Calculated properties

- rutile TiO2 [P42/mnm, no. 136], O vacancy adjacent to a substitutional Mg impurity at the Ti site (V_O–Mg_Ti), charge +1, spin 1/2, about C1 symmetry, nucleus: Ti with 6 O at 1.86 to 2.04 Å, 4.51 Å from the atom with the most spin: HSE06 (remark: this charge is never the stable one) ⁴⁷Ti principal hyperfine coupling constant (smallest in magnitude) -0.19 MHz, intermediate-magnitude principal value of the ⁴⁷Ti hyperfine tensor -0.20 MHz, principal titanium-47 hyperfine parameter of greatest magnitude -0.52 MHz, core correction A1c to the isotropic ⁴⁷Ti HFCC 0.02 MHz